When the (0 1 0) surface plane of orthorhombic Hg5Ga16Ge3As24 (space group Pmm2) is calculated with r2SCAN meta-GGA, the γ_surf is 0.53 J m⁻².
We ran RPBE on the (0 0 1) surface plane of tetragonal Ti4W8Au3 (space group I4mm) and found that its ΔE_H (RPBE) is 0.18 eV.